1. NbV2Si6 (space group C222), at 6 GPa: PBEsol cell volume per atom 12.8 Å^3/atom
2. LaYTa2O8 (space group P2), +1% uniaxial strain along [010], other dimensions held: PBE (remark: doubtful: the result may have an error that comes from the set-up or the analysis) average electron effective mass 1.76 m0
3. TiSO5 (space group Pnma), -1.6% biaxial strain in the (001) plane: r2SCAN (remark: doubtful) average electron effective mass 1.11 m0
4. SnGeO2 (space group P4/nmm): HSE06@PBE theoretical VBM–CBM gap 0.94 eV
5. olivine dimagnesium silicate, +0.8% uniaxial strain along [100]: r2SCAN average electron effective mass 0.42 m0
6. CdMn3Se4 (space group P3m1), +0.8% biaxial strain in the (0001) plane: MACE-MPA-0 (machine-learned potential) strain energy E_s 0.764 meV/atom, mean in-plane stress σ_∥ (positive = tensile) 0.555 GPa
7. Zn4P2S (space group P4/mmm): PBEsol (remark: doubtful) N(E) within ~0.2 eV of E_F 0.299 states/eV per atom
8. CuV4O11 (space group Cm): r2SCAN highest spin magnetic moment among all atomic sites 0.670 μB